1. (HfO<sub>2</sub>)<sub>0.55</sub>(ZrO<sub>2</sub>)<sub>0.26</sub>(TiO<sub>2</sub>)<sub>0.19</sub> glass: r²SCAN+rVV10 (remark: a learned potential made the glass) mean Born effective charge (BEC) on hafnium atoms 5.13 e, mean Born effective charge (BEC) on oxygen atoms -2.54 e, mean Born effective charge (BEC) on titanium atoms 4.85 e, mean Born effective charge (BEC) on zirconium atoms 5.17 e
2. amorphous Zr58Ta42 oxide: r²SCAN+rVV10 (remark: a learned potential made the glass) density ρ 6.613 g cm⁻³, Young's modulus of elasticity 117.801 GPa, mean number of nearest neighbours around a cation 6.237, average nearest-neighbor bond length 2.074 Å, per-atom formation energy -3.372 eV atom⁻¹